At the r2SCAN level, the (110) facet of AlTa2O6 (space group No. 136) shows an ionization potential (IP) of 4.56 eV.
In the lab, Bi2Te3 (R-3m) shows an ionisation energy of 5.3 eV (photoemission threshold). According to r2SCAN+D4, the (0001) facet of rhombohedral dibismuth tritelluride has an ionization potential (IP) of 5.65 eV.
According to r2SCAN, the (011) facet of Gd4Ga2O9 (space group No. 14) has an ionization potential (IP) of 5.41 eV.
At the r2SCAN+rVV10 level, the (001) facet of aluminum trichloride (AlCl3) (space group No. 12) shows an ionization potential (IP) of 8.52 eV.